{"formula": "amorphous SiO2 with 4.1 OH per nm²", "case": "N atom (in NH2; bonded to 2 H, and to O of the surface; accepting an H bond from O) of reacted NH (turned into NH2 (with H from the slab, on O)), coverage 0.69 per nm²", "xc": "HSE06 ΔSCF on r2SCAN+rVV10 geometries", "remark": "not checked against measurements; one small patch, and a learned potential made the glass; the surface is metastable, as it has a lower form; other products may be lower", "core-level N 1s binding-energy shift (relative to N bonded to 3 H in gaseous NH3) [eV]": 1.62}
{"formula": "bare Ir(111)", "case": "surface Ir atom (bonded to 9 Ir, and to I of the adsorbate; level with the adsorbate-free surface's top heavy atom; one of 6 alike) beside reacted HfI4 (split into HfI3 (on Ir) and I (on Ir)), coverage 0.98 per nm²", "xc": "r2SCAN on r2SCAN+rVV10 geometries", "remark": "other products may be lower", "Bader charge of Ir (ground state) [e]": -0.06, "Bader charge of Ir (with the core hole, counting its charge) [e]": -0.21, "range of the initial-state Ir 4f7/2 shifts over the like atoms (highest less lowest) [eV]": 0.09}
{"formula": "the gas-phase reaction CH3CH(CH3)CHC(CH3)CH3 → CH3CHCHC(CH3)CH3 + CH3", "xc": "RPBE//PBE0-D3(BJ)", "reaction enthalpy at 298 K [kJ/mol]": 249.2}
{"formula": "gallium zinc oxide (amorphous, 1 Ga per 5 Zn)", "case": "O atom (bonded to 1 Ga and 2 Zn; 3.28 Å from the defect) at an O vacancy holding one H (charge +1; as H on metal; the missing O was bonded to 4 Zn; nearest metals Zn at 1.8 Å, Zn at 1.9 Å, Zn at 1.9 Å, Zn at 2.7 Å and Ga at 3.8 Å)", "xc": "r²SCAN", "remark": "not checked against measurements; a learned potential made the glass; without the cell's charged background, about 0.2 eV higher per unit of positive charge; with the core hole its sign may differ", "initial-state O 1s binding-energy shift (relative to its element's mean in the defect-free film) [eV]": 0.03, "initial-state O 1s binding-energy shift (relative to the same atom without the defect) [eV]": 0.21}
{"formula": "IGZO", "sg": "P2/m", "case": "Cr at the Ga position (CrGa), Ga and Zn ordered in rows, charge 0, spin 3/2, about Cs symmetry, nucleus: Ga with 5 O at 1.90 to 2.14 Å, 3.06 Å from the atom with the most spin", "xc": "HSE", "quadrupole coupling eQVzz/h of ⁶⁹Ga [MHz]": 7.00, "field-gradient asymmetry η": 0.34, "net spin on the atom (in its Voronoi cell) [electrons]": 0.006, "net s spin on the atom (in its PAW sphere) [electrons]": 0.004, "net p spin on the atom (in its PAW sphere) [electrons]": 0.003}
{"formula": "the gas-phase dissociative electron attachment e⁻ + Hf(OEt)3 → Hf(OEt)2⁻ + OEt", "xc": "B2GP-PLYP-D3(BJ)//ωB97X-D3(BJ)", "remark": "not checked against measurements; a structure keeps a stray imaginary mode", "thermochemical threshold energy at 0 K [eV]": 4.81}
{"formula": "alpha-alumina", "case": "Fe at the Al position (FeAl), net spin moment: 5 μB for charge 0, 4 μB for charge -1", "xc": "HSE", "mass-weighted displacement ΔQ between the charge states (0/-1) [amu^½ Å]": 1.05, "largest displacement of an atom between the charge states (0/-1) [Å]": 0.10}
{"formula": "Sr-doped polar orthorhombic HfO2 (Pca2₁) with Sr on 6.25% of cation sites, compensating vacancies on 3.12% of O sites, and the dopants filling adjacent cation planes normal to b in turn", "case": "no applied stress or strain, modeled with a Hf30Sr2O62 cell", "xc": "r2SCAN+rVV10", "mean static permittivity (at fixed strain)": 21.3, "static permittivity along the long axis a (at fixed strain)": 19.9, "static permittivity along b (at fixed strain)": 21.6, "static permittivity along the polar axis c (at fixed strain)": 22.3}
{"formula": "amorphous Si3N4 with 4.3 NH2 and 4.3 NH per nm²", "case": "reaction N-[C4H8O]* + Mo(NtBu)2(NMe2)2 → N-Mo(NtBu)2(NMe2)* + [C4H8O]NMe2* (Mo(NtBu)2(NMe2)2 = bis(tert-butylimido)bis(dimethylamido)molybdenum) at a full inhibitor layer of butanal (bound by butanal → C4H8O*; 0.9 per nm²), 1.16 nm² cell", "xc": "rev-vdW-DF2//r2SCAN+rVV10", "remark": "not checked against measurements; from a constrained structure, not a true saddle; its edge-sharing tetrahedra may be unusually reactive; one patch of a glass that a learned potential made; the slab has a lower form", "transition-state energy (relative to the separated reactants) [eV]": 4.14}
{"formula": "amorphous oxide with a metal composition of In:Ga:Zn = 4:1:1", "case": "O atom (bonded to 3 In and 1 Ga; 3.68 Å from the defect) at an O vacancy (charge 0; the missing O was bonded to 1 In and 2 Ga; nearest metals Ga at 1.4 Å, In at 1.9 Å, Ga at 2.0 Å, In at 3.5 Å and In at 3.6 Å)", "xc": "HSE06 on r2SCAN geometries", "remark": "such values missed their lab check; a learned potential made the glass", "quadrupole coupling C_Q of ¹⁷O [MHz]": -1.60}
{"formula": "inward hopping of Cl at the Si termination of NiSi2(111)", "case": "chlorine at 2.0 atoms per nm², moving from its lowest energy minimum at depths up to 2.58 Å to its lowest at depths of 2.58 to 5.16 Å", "xc": "rev-vdW-DF2 + harmonic transition-state theory", "remark": "not checked against measurements; a host atom moved far off its site; metastable, as a structure with a displaced host atom lies over 1 eV lower; a whole plane shifted sideways, so it may depend on the slab's size", "log10 of the rate constant in s⁻¹ (200 °C)": 2.0, "log10 of the rate constant in s⁻¹ (300 °C)": 3.9, "log10 of the rate constant in s⁻¹ (400 °C)": 5.2}
{"formula": "Ti in place of one Si atom in the top plane of the Si-terminated MnP-type RhSi(011) surface", "case": "cell edges b₀ < a₀ < c₀", "xc": "RPBE on rescaled rev-vdW-DF2 geometries", "remark": "the same calculation in rev-vdW-DF2 missed its lab check on pure metals", "substitution energy (Ti taken from solid Ti, Si returned to solid Si) [eV]": 0.76, "segregation energy (from the like site 4.2 Å deep, negative if this site is favored) [eV]": -0.33}